First-principles data

| Compound | System | Method | Remark | ΔE_sol (host + rock-salt SrO → doped host + monoclinic ZrO₂) [eV per Sr] | Magnitude of the change in the vacuum-level step ΔE_vac due to doping [eV] |
|---|---|---|---|---|---|
| free-standing (010) slab of polar orthorhombic (Pca21) ZrO₂ with 6 cation layers | polar axis c, 2×1 cell, bare, doped with 1 Sr for Zr and 1 O vacancy per 54 Å² cell, dopants in the middle layers | r2SCAN on r2SCAN+rVV10 geometries | not checked against measurements; includes a rearrangement of a face | -0.228 | 1.19 |